Simulation summary

With r2SCAN+SOC, we obtain for a neutral Sb antisite on the N site in Ga4NP2Sb in P3m1 (32-atom cell, μi = μi(pure element)) (remark: doubtful: it includes the strain energy of another functional's geometry) a defect formation enthalpy ΔHf of -1.0 eV. Calculations on a neutral missing Ni atom in Ru3CoNi2Al6 in I4/mmm (24-atom cell, μi = μi(pure element)) with PBEsol yield a defect formation enthalpy ΔHf of 1.9 eV. With HSE06, we obtain for a neutral missing P atom (next to 6 Hf and 3 Ti) in HfTiP in P31m (27-atom cell, μi = μi(pure element)) (remark: doubtful: it includes the strain energy of another functional's geometry) a defect formation enthalpy ΔHf of 4.8 eV. Calculations on a neutral O vacancy (site 1 of 2) in Ni2GaGeO6 in R3 (40-atom cell, from the pure elements) with HSE06 (remark: doubtful: it includes the strain energy of another functional's geometry) yield a defect formation enthalpy ΔHf of 1.6 eV. Calculations on a neutral As antisite on the P site (site 2 of 2) in In7P2As4Sb in P1 (42-atom cell, μi = μi(pure element)) with r2SCAN yield a defect formation enthalpy ΔHf of -0.1 eV. With PBEsol, we obtain for a neutral missing Cr atom (next to 4 Cr and 4 V) in VCr5 in Cmmm (V-rich limit, 24-atom supercell) a defect formation enthalpy ΔHf of 3.0 eV. With LAK, we obtain for a neutral missing Al atom (4-fold site) in Mg2InAl3O8 in C2/m (28-atom cell, μi = μi(pure element)) (remark: doubtful: it includes the strain energy of another functional's geometry) a defect formation enthalpy ΔHf of 12.6 eV. With r2SCAN, we obtain for a neutral missing Te atom (site 3 of 5) in Mg3Cd3STe5 in P3m1 (48-atom cell, μi = μi(pure element)) a defect formation enthalpy ΔHf of 3.7 eV.